Crystal  Space group  Case  Method  Remark  Result
tetragonal Mo4W5Nb  P4/mmm, No. 123  -  r2SCAN+SOC  doubtful  electronic density of states near the Fermi level (within about 0.2 eV) 0.528 states/eV per atom
Y2ZrSb3  I4/mmm  (001) surface, 9.0 Å film  DFT-PBEsol  -  electronic density of states near the Fermi level (within about 0.2 eV) 0.362 states/eV per atom
CoNiZn2  Fm-3m  (110) surface, 4.0 Å film  BEEF-vdW  -  electronic density of states near the Fermi level (within about 0.2 eV) 1.111 states/eV per atom; near-E_F spin polarization -59.27 %; maximum local spin moment 1.131 Bohr magnetons
Co2Sn3  P63/mmc  (0001) surface, 18.9 Å film  OFR2  -  electronic density of states near the Fermi level (within about 0.2 eV) 0.720 states/eV per atom
tetragonal ZnIr3V2  P4/mmm, No. 123  (1 0 1)-oriented surface, film 10.7 angstroms in thickness  r2SCAN+SOC  -  electronic density of states near the Fermi level (within about 0.2 eV) 0.752 states/eV per atom
monoclinic SnPt2Sr2  C2/c, No. 15  (1 0 0)-oriented surface, film 9.8 angstroms in thickness  vdW-DF-cx  doubtful  electronic density of states near the Fermi level (within about 0.2 eV) 0.385 states/eV per atom
tetragonal Al2Au2Zr  P4/nmm, No. 129  (1 0 0)-oriented surface, film 6.1 angstroms in thickness  v2-sregTM  -  electronic density of states near the Fermi level (within about 0.2 eV) 0.666 states/eV per atom
Ba6IrPt  R-3  (11-20) surface, 7.6 Å film  optB88-vdW  -  electronic density of states near the Fermi level (within about 0.2 eV) 0.945 states/eV per atom
monoclinic Al2Fe2La2C  C2/m, No. 12  (0 1 0)-oriented surface, film 10.5 angstroms in thickness  r2SCAN+rVV10  -  electronic density of states near the Fermi level (within about 0.2 eV) 0.712 states/eV per atom
trigonal PtMo2C  P-3m1, No. 164  (10-10)-oriented surface, film 10.0 angstroms in thickness  DFT-r2SCAN  -  electronic density of states near the Fermi level (within about 0.2 eV) 0.647 states/eV per atom
TiCu4  Pnma  (001) surface, 6.4 Å film  DFT-r2SCAN  -  electronic density of states near the Fermi level (within about 0.2 eV) 0.499 states/eV per atom
monoclinic WNb2S4Se2  Cm, No. 8  two-dimensional crystal, layer count 2  rVV10  -  electronic density of states near the Fermi level (within about 0.2 eV) 0.705 states/eV per atom
η-Ti3N2  R-3m, No. 166  (11-20)-oriented surface, film 8.9 angstroms in thickness  DFT (LDA)  -  electronic density of states near the Fermi level (within about 0.2 eV) 0.625 states/eV per atom
monoclinic W4B3  C2/m, No. 12  (1 1 0)-oriented surface, film 11.8 angstroms in thickness  r2SCAN+SOC  -  electronic density of states near the Fermi level (within about 0.2 eV) 0.458 states/eV per atom
Nb2PdAl3  P63/mmc  (10-10) surface, 9.0 Å film  mTASK  -  electronic density of states near the Fermi level (within about 0.2 eV) 0.561 states/eV per atom
orthorhombic Fe4NbB2  Cmmm, No. 65  -  DFT-HSE06  -  electronic density of states near the Fermi level (within about 0.2 eV) 0.361 states/eV per atom
ZrTi6Ge4  R-3m  (0001) surface, 21.1 Å film  vdW-DF2  -  electronic density of states near the Fermi level (within about 0.2 eV) 1.122 states/eV per atom
trigonal Cu2Ag  P3_112, No. 151  (11-20)-oriented surface, film 8.4 angstroms in thickness  DFT-HSE06  -  electronic density of states near the Fermi level (within about 0.2 eV) 0.207 states/eV per atom
TiCu2Ga  Fm-3m  -  r2SCAN+D3(BJ)-ATM  -  electronic density of states near the Fermi level (within about 0.2 eV) 0.383 states/eV per atom; Fermi velocity averaged over the Fermi surface 5.453 10⁵ m/s
orthorhombic ordered BaSn0.5Ge0.5  Amm2, No. 38  (0 1 0)-oriented surface, film 7.7 angstroms in thickness  MGGAC  -  electronic density of states near the Fermi level (within about 0.2 eV) 0.880 states/eV per atom
WTa4  -  (100)-cut slab, thickness ≈ 7 Å, indexed as {210} in the underlying cubic cell, Nb substituted for the outermost Ta  DFT-HSE06  -  electronic density of states near the Fermi level (within about 0.2 eV) 0.701 states/eV per atom
cubic GaNiRuMn  F-43m, No. 216  -  DFT-r2SCAN  -  electronic density of states near the Fermi level (within about 0.2 eV) 0.353 states/eV per atom; Fermi velocity averaged over the Fermi surface 2.586 10⁵ m/s; near-E_F spin polarization 68.50 %; maximum local spin moment 3.531 Bohr magnetons
PbZr2C MAX phase  -  (11-20)-oriented surface, film 5.1 angstroms in thickness  DFT-r2SCAN  doubtful  electronic density of states near the Fermi level (within about 0.2 eV) 0.584 states/eV per atom
tetragonal Al2ScLa  P4/mmm, No. 123  (1 1 0)-oriented surface, film 10.0 angstroms in thickness  DFT-HSE06  -  electronic density of states near the Fermi level (within about 0.2 eV) 0.459 states/eV per atom